Computed values

The band of the Si-O stretch of OH bonded to Si (the lower in wavenumber of 2 such; one mode per cell) at the reacting site after the step O-Ru(EtCp)* + N2H4 → O-Ru(NHNH2)* + EtCpH (earlier: Ru(EtCp)(dmpd) binds at O-H and loses dmpd as Hdmpd; dmpd = 2,4-dimethylpentadienyl) on α-cristobalite SiO2(101) surface with 4.9 single silanol groups per nm² (cell covering 1.6 square nanometres) was studied in DFT-PBEsol (remark: not checked against measurements; the product may have lower forms), where its integrated IR absorption intensity per cell, polarised along the surface normal equals 33 km/mol.